HgCd₂Te₃ (#36), Li substituting for Hg, optimal growth conditions for forming the defect
functional: r2SCAN+rVV10 with HSE06 band edges
formation energy (EF = Eg/2): 0.20 eV